Computed values

The (110) surface of Rh2NiAl3 (P4/mmm) (8.4 Å film) was studied in PBEsol, where its vacuum work function equals 4.88 eV.
A (112̄0) slab of HfPd₂P₂ (No. 164) (t_film = 7.8 Å) was studied in r²SCAN, where its vacuum work function equals 4.76 eV.
Within mBEEF, the (0001) surface of VRu3 (P63/mmc) (4.2 Å film) is found to have a vacuum work function of 4.71 eV.
A (1 1 0) slab of Ba₂AuCu (No. 225) (t_film = 11.0 Å) was studied in PBEsol, where its vacuum work function equals 2.28 eV.
Within HSE12, the (10-10) surface of ScPd4Ga2Al (R-3m) (6.3 Å film) is found to have a vacuum work function of 3.89 eV.
Within AM05, a (1 1 0) slab of Y₃Pd₂Al (No. 123) (t_film = 9.8 Å) is found to have a vacuum work function of 2.74 eV.
A (112̄0) slab of TiAuAl (No. 194) (t_film = 6.6 Å) was studied in r2SCAN+D3(BJ)+SOC, where its vacuum work function equals 4.73 eV.
A (112̄0) slab of C40 TiSi₂ (t_film = 3.9 Å) was studied in HSE06, where its vacuum work function equals 3.72 eV. In experiments on TiSi2 (Fddd), the work function is 4.1 eV.